Simulation summary

crystal & space group & case & functional & remark & top zone-centre optical mode [cm^-1] \\
\hline
LiYTe2 & R-3m & on the lattice of LiSbTe2 & GGA-PBEsol & without LO-TO splitting & 225 \\
rhombohedral PbSiGe2 & R3m, No. 160 & - & SevenNet-0 (machine-learned potential) & doubtful: it relaxed to a cell whose proportions differ from the given one's by over 8%; without LO-TO splitting & 336 \\
orthorhombic ZrSi (zirconium monosilicide) & Cmmm, No. 65 & - & MACE-MPA-0 (machine-learned potential) & without LO-TO splitting & 310 \\
PbS (lead(II) sulfide) & - & atomically thin sheet & GGA-PBEsol & without LO-TO splitting & 269 \\